NaH2I (P21/m) | HSE06+D3 | volume: 23.7 Å³/atom
KInGe2O6 (C2/c) | r2SCAN | volume: 13.4 Å³/atom
YbTl3 (Pm-3m) | r2SCAN+rVV10 | volume: 26.3 Å³/atom
Ti-Mo-Fe compound Ti3MoFe2 (P4/mmm) | PBEsol | volume: 13.4 Å³/atom